DFT results

Mn substituting for Cu at the Σ5 (310)[001] symmetric tilt grain boundary in θ-CuAl2, 1.1 solutes per nm² of boundary
functional: DFT (PBEsol)
remark: not checked against measurements; may include another fault beside the boundary; the solute's site lies off the boundary plane
ΔE_seg, most stable site, referenced to the like site in bulk CuAl2 (negative for binding): 0.02 eV